First-principles data

a-SiO2 slab with 4.1 surface OH per nm², reaction O-H* + AlMe2(OiPr) → O-AlMe(OiPr)* + CH4 (AlMe2(OiPr) = isopropoxodimethylaluminium) at a full inhibitor layer of (dimethylamino)trimethylsilane (bound by SiMe3(NMe2) + H* → SiC3H9* + C2H7N; 2.8 per nm²), 1.45 nm² cell, gas at 10 Pa by transition-state theory on rev-vdW-DF2//r2SCAN+rVV10 (remark: not checked against measurements; one patch of a glass that a learned potential made; the slab has a lower form; with estimated vibrations) -> log10 of the site-normalised net rate (s⁻¹) at 150 °C, parallel reactions not considered -9.9, log10 of the site-normalised net rate (s⁻¹) at 250 °C, parallel reactions not considered -8.8, log10 of the site-normalised net rate (s⁻¹) at 350 °C, parallel reactions not considered -8.1
pristine W(110), reaction MoCl5 → MoCl4* + Cl* at a full inhibitor layer of thiophene (bound by thiophene → C4H4S*; 2.7 per nm²), 1.48 nm² cell, gas at 10 Pa by transition-state theory on optB88-vdW//r2SCAN+rVV10 (remark: not checked against measurements; from a constrained structure, not a true saddle; the adsorbed precursor is ionized, so this holds only at about one per cell; the product can fall back, so it assumes a further step that takes 1 s; with estimated vibrations) -> log10 of the site-normalised net rate (s⁻¹) at 250 °C, parallel reactions not considered -1.5, log10 of the site-normalised net rate (s⁻¹) at 400 °C, parallel reactions not considered -2.4, log10 of the site-normalised net rate (s⁻¹) at 550 °C, parallel reactions not considered -4.4
amorphous Si3N4 with 4.3 NH2 and 4.3 NH per nm², reaction N-H* + Hf(NMe2)4 → N-Hf(NMe2)3* + HNMe2 (Hf(NMe2)4 = tetrakis(dimethylamido)hafnium) at a full inhibitor layer of butylamine (bound by BuNH2 → C4H11N*; 1.7 per nm²), less one molecule per cell,, 1.16 nm² cell, gas at 10 Pa by transition-state theory on HSE06-D3(BJ)//r2SCAN+rVV10 (remark: not checked against measurements; its edge-sharing tetrahedra may be unusually reactive; one patch of a glass that a learned potential made; the slab has a lower form; with estimated vibrations) -> log10 of the site-normalised net rate (s⁻¹) at 150 °C, parallel reactions not considered 4.1, log10 of the site-normalised net rate (s⁻¹) at 250 °C, parallel reactions not considered 3.8, log10 of the site-normalised net rate (s⁻¹) at 350 °C, parallel reactions not considered 2.4
pristine Ru(0001), reaction MoO2Cl2 → MoO2Cl* + Cl* at a full inhibitor layer of butylphosphonic acid (bound by BuPO3H2 → PC4H10O3* + ½ H2; 5.7 per nm²), 1.57 nm² cell, gas at 10 Pa by transition-state theory on r2SCAN+rVV10 (remark: not checked against measurements; an inhibitor lifts off the surface, over an unknown barrier; includes a rearrangement of the surface; the adsorbed precursor is ionized, so this holds only at about one per cell; the inhibitors move aside, over an unknown barrier; the product can fall back, so it assumes a further step that takes 1 s; the reference layer relaxed to a lower form; the top may be a constrained point on the way into the layer; with estimated vibrations) -> log10 of the site-normalised net rate (s⁻¹) at 250 °C, parallel reactions not considered -9.4, log10 of the site-normalised net rate (s⁻¹) at 400 °C, parallel reactions not considered -10.3, log10 of the site-normalised net rate (s⁻¹) at 550 °C, parallel reactions not considered -10.9
bare Mo(110), reaction SiMe3(NHSiMe3) → C6H18NSi2* + H* (by C-H scission; SiMe3(NHSiMe3) = hexamethyldisilazane), 1.12 nm² cell, gas at 10 Pa by transition-state theory on rev-vdW-DF2//r2SCAN+rVV10 (remark: this method missed its lab check on sticking probabilities; assumes that the H is carried off; with estimated vibrations) -> log10 of the site-normalised net rate (s⁻¹) at 150 °C, parallel reactions not considered 3.9, log10 of the site-normalised net rate (s⁻¹) at 250 °C, parallel reactions not considered 3.0, log10 of the site-normalised net rate (s⁻¹) at 350 °C, parallel reactions not considered 2.2, log10 of the site-normalised net rate (s⁻¹) at 450 °C, parallel reactions not considered 1.7
a-HfO2 slab with 6.7 surface OH per nm², reaction O-H* + Hf(MeCp)2Me2 → O-Hf(MeCp)2Me* + CH4 (Hf(MeCp)2Me2 = dimethylbis(methylcyclopentadienyl)hafnium) at a full inhibitor layer of aniline (bound by aniline + OH* → C6H6N* + H2O; 4.2 per nm²), 1.19 nm² cell, gas at 10 Pa by transition-state theory on HSE06-D3(BJ)//r2SCAN+rVV10 (remark: not checked against measurements; crowded by its periodic images; from a constrained structure, not a true saddle; one patch of a glass that a learned potential made; the final products' energy is unknown; with estimated vibrations) -> log10 of the site-normalised net rate (s⁻¹) at 150 °C, parallel reactions not considered -56.3, log10 of the site-normalised net rate (s⁻¹) at 250 °C, parallel reactions not considered -46.2, log10 of the site-normalised net rate (s⁻¹) at 350 °C, parallel reactions not considered -39.3
a-Al2O3 slab with 7.2 surface OH per nm², reaction MoCl5 → MoCl5* (between the inhibitors) at a full inhibitor layer of bis(dimethylamino)dimethylsilane (bound by SiMe2(NMe2)2 + H* → SiC4H12N* + C2H7N; 1.8 per nm²), 1.11 nm² cell, gas at 10 Pa by transition-state theory on HSE06-D3(BJ)//r2SCAN+rVV10 (remark: not checked against measurements; from a constrained structure, not a true saddle; its electronic state is in doubt; one patch of a glass that a learned potential made; the product can fall back, so it assumes a further step that takes 1 s; the slab has a lower form; the top may be a constrained point on the way into the layer; with estimated vibrations) -> log10 of the site-normalised net rate (s⁻¹) at 250 °C, parallel reactions not considered 2.8, log10 of the site-normalised net rate (s⁻¹) at 400 °C, parallel reactions not considered -0.2, log10 of the site-normalised net rate (s⁻¹) at 550 °C, parallel reactions not considered -3.0